Calculated properties

Crystal  Symmetry  System  Theory  Remark  Result
hexagonal gallium nitride  No. 186  gallium vacancy at the mixed (a+c) threading dislocation, 1/3⟨11-23⟩ dislocation on (1-100), line parallel to [0001], energetically preferred core among those found, defect–defect distance along the line 10.4 Å  HSE06 on r²SCAN geometries  not checked against measurements; a neighbour fills the vacancy at the core or in the bulk  charge transition level ε(-2/-3) in the bulk, relative to the VBM 2.27 eV
hexagonal silicon carbide  No. 186  indium replacing silicon at the carbon-core 30° Shockley partial basal dislocation, 4H polytype, Burgers vector 1/3⟨1-100⟩, line along ⟨11-20⟩, glide plane (0001), core structure: glide set, with its core atoms paired along the line, one defect per 12.3 Å of line  r2SCAN  not checked against measurements  (0/-1) transition level above the bulk valence band maximum for the defect at the dislocation core 0.75 eV; charge transition level ε(0/-1) in the bulk, relative to the VBM 0.22 eV
GaAs  F-43m  Be on Ga's site at the Ga core of the 90° Shockley partial, Burgers vector 1/6⟨112⟩, line along ⟨110⟩, glide plane (111), core structure: glide set, with the double-period reconstruction, one defect per 16.0 Å of line  HSE06 on r²SCAN geometries  not checked against measurements; includes the potential of a charged line, which depends on the cell  (+1/-1) transition level above the bulk valence band maximum for the defect at the dislocation core 0.88 eV
cubic silicon  No. 227  In substituting for Si at the Lomer dislocation, Burgers vector 1/2⟨110⟩, line along ⟨110⟩, glide plane (001), core structure: 5/7 ring, one defect per 15.4 Å of line  r2SCAN  not checked against measurements; the crystal between the cell's cores is strongly sheared  charge transition level ε(0/-1) in the bulk, relative to the VBM 0.07 eV